Simulation summary

non-polar orthorhombic (Pbcn) Hf0.5Zr0.5O2 with Mg on 6.25% of the cation sites and W on 6.25% of the cation sites (stress-free, one quasi-random Hf14Zr14Mg2W2O64 cell) was studied in DFT (PBEsol) (remark: not checked against measurements), where its total energy difference with respect to the polar Pca2_1 polymorph equals 54.2 meV per formula unit.